Computed values

| Crystal | Symmetry | Functional | Remark | Formation energy per atom [eV per atom] |
|---|---|---|---|---|
| Hf$_{3}$Si | I4/mmm | r²SCAN | - | -0.27 |
| BaMgSr$_{2}$ | P4mm | MS2 | doubtful: it includes the strain energy of another functional's geometry | -0.02 |